ωB97X-D3(BJ) gives the gas-phase TaF5 + In(CH3)3 ligand-exchange product complex before dissociation into Ta(CH3)F4 and In(CH3)2F (singlet state) an entropy at 298 K and 1 bar relative to the separated reactants of -173.1 J/(mol K), a F-In distance (additional bond between the two reactants) of 2.23 Å, a F-In Mayer bond order (additional bond between the two reactants) of 0.25 and a total Hirshfeld charge on the first reactant's atoms of -0.30 e.
ωB97X-D3(BJ) predicts that the reactant complex of the gas-phase protolysis Hf(N(CH3)2)4 + (CH3)3CNH2 → Hf((CH3)3CNH)(N(CH3)2)3 + HN(CH3)2 (singlet state) has an entropy at 298 K and 1 bar relative to the separated reactants of -195.7 J/(mol K) and a total Hirshfeld charge on the first reactant's atoms of -0.20 e.